Formula; Symmetry; System; Theory; Remark; Result
rhombohedral B2PSb; R3m; (11-20) surface, d_slab = 8.6 Å; vdW-DF-cx; doubtful: it includes the strain energy of another functional's geometry; γ_surf 1.4 J m-2
Co5Pd; P4/mmm; (110) surface, 5.4 Å film; PBEsol; -; "average DOS within approximately ±0.2 eV of the Fermi level 1.466 states/eV per atom; spin polarization near the Fermi level -71.77 %; highest spin magnetic moment among all atomic sites 1.931 μB"
hexagonal Mg2Rh; P-62m; (10-10) surface, d_slab = 19.4 Å; HSEsol; -; average DOS within approximately ±0.2 eV of the Fermi level 0.270 states/eV per atom
VCrPd14; P4/mmm; neutral Pd vacancy (site 2 of 5), 32-atom cell; r2SCAN; -; "mean radial shift ⟨Δr⟩ of the defect's first neighbours (negative if inward) -0.031 Å; maximum change in position of a host atom 0.035 Å"
orthorhombic SnZr2; Pnma; (100) surface, d_slab = 11.8 Å; PBEsol; -; γ_surf 1.8 J m-2
half-Heusler GaLiSi; -; -; LDA; -; E_form -0.2 eV atom⁻¹
trigonal Cu2IrMg3; P-3m1; (10-10) surface, d_slab = 7.6 Å; r²SCAN+SOC; -; E_vac − EF 3.4 eV
Ag2In2STeSe2; C2; -; HSE06; -; "isotropic shear modulus μ (Hill approximation) 15.61 GPa; E_VRH 42.12 GPa; alloy formation enthalpy from the C2 parent compounds Ag2In2STe3 and Ag2In2SSe3 3.736 meV/atom; ν_VRH 0.349; longitudinal wave speed cL in a polycrystal 3.498 km s⁻¹; shear sound speed (polycrystalline) 1.682 km s⁻¹"
orthorhombic Pb4S3Se2Sn; Imm2; (010) surface, d_slab = 11.9 Å; PBEsol; -; ionization potential 4.3 eV
Sc5Bi; Cmmm; (010) surface, 13.9 Å film; HISS; -; average DOS within approximately ±0.2 eV of the Fermi level 1.313 states/eV per atom
Cu3Al; P63/mmc; -; PBEsol; -; average DOS within approximately ±0.4 eV of the Fermi level 0.306 states/eV per atom
HfNbCoSi2; C2/m; -; r2SCAN; -; V/N 15 Å³ per atom
tetragonal In4Sc4Y5; I4/m; (101) surface, d_slab = 13.2 Å; PBEsol; -; γ_surf 1.3 J m-2
monoclinic CaLiPtSr; Cm; -; PBEsol; -; "average DOS within approximately ±0.4 eV of the Fermi level 0.558 states/eV per atom; alloy formation enthalpy from the R3m parent compounds Sr2PtLi and Ca2PtLi 0.827 meV/atom"
Cu6ZnGa; P-6m2; -; r2SCAN; -; average DOS within approximately ±0.4 eV of the Fermi level 0.284 states/eV per atom
infinite-layer SrCuO2; P4/mmm; -; HSE06; -; average DOS within approximately ±0.4 eV of the Fermi level 0.144 states/eV per atom